crystal, space group, system, functional, result
In4Ga2Sb5P, "C2, #5", -, DFT (r2SCAN), mean distance from Sb to its 6 nearest neighbours 3.008 Å; mean distance from P to its 6 nearest neighbours 2.704 Å
Hf3Co2Ni2Si5, Pmm2, "neutral Si-on-Co antisite (next to 2 Hf and 6 Si), 24-atom cell", HSEsol, density of states within about 0.4 eV of the Fermi level 0.178 states/eV per atom